First-principles data

formula	system	theory	remark	result
threefold-coordinated C atom (Si_3≡C•) near the interface of SiO2 on polar 4H-SiC faces	0.8 Å into the 4H-SiC from interface 2, the C face, (000-1), of 4H-SiC against SiO2, total charge 0, reaction: C• + H2S → C-SH + H	LC-ωPBE + transition-state theory with a kT/h prefactor	one path at one site in one model; the bonds that change differ from those named; not checked against measurements	log10 of the zero-point-corrected forward rate per second (at 125 °C) -13.1; log10 of the zero-point-corrected forward rate per second (at 400 °C) -2.2
singly coordinated O with a dangling bond, bonded to one Si, near the SiO2/Si(001) interface, interface model 3	5.3 Å into the amorphous SiO2 from interface 1, total charge 0, reaction: O-H → bare O + H on a nearby anion	HISS + transition-state theory with a kT/h prefactor	one path at one site in one model; not checked against measurements	log10 of the zero-point-corrected forward rate per second (at 125 °C) -25.0; log10 of the zero-point-corrected forward rate per second (at 400 °C) -9.3; log10 of the zero-point-corrected reverse rate per second (at 125 °C) 7.5; log10 of the zero-point-corrected reverse rate per second (at 400 °C) 9.9